| compound | case | theory | remark | result |
|---|---|---|---|---|
| atomic H adsorbed on Si-terminated CoSi2(111) precovered with 6.3 CH2CHCH2 per nm² | 1.12 nm² cell | rev-vdW-DF2 | this method missed its lab check on clean surfaces; the surface itself rearranges; the search may have missed a lower arrangement of the layer | formation energy (against H2(g)) -0.19 eV; change in adsorption energy from the clean surface (positive if weaker) 0.16 eV |
| adsorbed CC(O)CHC(C)O on Rh(211) | - | RPBE//rev-vdW-DF2 | the same calculation in rev-vdW-DF2 missed its lab check | formation energy (against CH4(g), H2O(g) and H2(g)) 8.20 eV |
| F_i in a-In-Ga-O (In:Ga = 1:1) | at a site where it rests at charge -1 as a fluoride ion, with F bonded to In at 2.14 Å, Fermi level at the conduction band minimum, against ½F2 | DFT-HSE06 | a learned potential made the glass; not checked against measurements; one site in one model | formation energy (charge -1) -3.04 eV |
| O interstitial in amorphous In-Ga-Zn-O (In:Ga:Zn = 3:1:2) | at a site where it rests at charge 0 as a peroxide ion, with O bonded to Ga at 1.95 Å, Zn at 2.38 Å, and O bonded to Zn at 1.98 Å, In at 2.40 Å, In at 2.50 Å, Fermi level at the conduction band minimum, against ½O2 | DFT-r2SCAN | a learned potential made the glass; not checked against measurements, and a related check on crystals missed; one site in one model; includes a lasting rearrangement of the glass | formation energy (charge -2) -0.80 eV |
| oxygen vacancy point defect in non-crystalline InGaZnO$_{4}$ | 5 sites averaged, 2 In and 1 Zn around the O site, E$_{F}$ at the conduction band minimum, chemical potential referenced to ½O$_{2}$ | DFT-HSE06 | a learned potential made the glass; not checked against measurements | formation energy (charge +2) 2.92 eV |
| cyclic surface species [C(CH(CH$_{3}$)$_{2}$)CHCHC(CH$_{3}$)(O)CHCH] on Ru(10$\bar{1}$5) | - | rev-vdW-DF2 | this method missed its lab check | formation energy (against CH4(g), H2O(g) and H2(g)) 6.30 eV |
| adsorbed SiCl$_{3}$ on Mo(111) | - | r²SCAN+rVV10//rev-vdW-DF2 | the same calculation in rev-vdW-DF2 missed its lab check; some starts fell apart, so it may be short-lived | formation energy (against HCl(g), SiH4(g) and H2(g)) -5.37 eV |
| CuH adsorbed on the Al-terminated θ-CuAl$_{2}$(001) surface | - | RPBE//rev-vdW-DF2 | the same calculation in rev-vdW-DF2 missed its lab check | formation energy (against Cu(s) and H2(g)) -0.03 eV |
| CH$_{3}$C adsorbed on RhAl(110) exposing both Al and Rh atoms | - | optB88-vdW//rev-vdW-DF2 | the same calculation in rev-vdW-DF2 missed its lab check | formation energy (against CH4(g) and H2(g)) 2.24 eV |
| atomic O adsorbed on Ni-terminated δ-Ni2Si(100) (axes b < a < c) | - | r²SCAN+rVV10//rev-vdW-DF2 | the same calculation in rev-vdW-DF2 missed its lab check | formation energy (against H2O(g) and H2(g)) -0.35 eV |
| Pt(acac) adsorbed on Pt(111) | acac: acetylacetonate | rev-vdW-DF2 | this method missed its lab check | formation energy (against Pt(s), CH4(g), H2O(g) and H2(g)) 5.42 eV |
| adsorbed CH$_{3}$NCH on Al-terminated Al$_{3}$Ti(110) | - | optB88-vdW//rev-vdW-DF2 | the same calculation in rev-vdW-DF2 missed its lab check | formation energy (against CH4(g), NH3(g) and H2(g)) 1.95 eV |
| oxygen adatom on the silicon-terminated Mo$_{3}$Si(110) surface | - | optB88-vdW//rev-vdW-DF2 | the same calculation in rev-vdW-DF2 missed its lab check | formation energy (against H2O(g) and H2(g)) -0.76 eV |
| SiHI2 adsorbed on Si-terminated ZrSi2(021) (axes c < a < b) | - | rev-vdW-DF2 | this method missed its lab check | formation energy (against HI(g), SiH4(g) and H2(g)) -2.72 eV |
| adsorbed CH$_{2}$C on the Ru/Si-terminated (110) surface of CsCl-type RuSi | - | optB88-vdW//rev-vdW-DF2 | the same calculation in rev-vdW-DF2 missed its lab check | formation energy (against CH4(g) and H2(g)) 2.19 eV |
| CHC adsorbed on Si-terminated IrSi(011) (axes b < a < c) | - | optB88-vdW//rev-vdW-DF2 | the same calculation in rev-vdW-DF2 missed its lab check | formation energy (against CH4(g) and H2(g)) 3.31 eV |